GaInBSb3 [Cm], -1% strain applied along the [010] axis by optB88-vdW → DOS within ~0.4 eV of EF 0.119 states/eV per atom
RuBiO3 [R3c], +3% (0001) biaxial strain by r²SCAN → DOS within ~0.2 eV of EF 0.598 states/eV per atom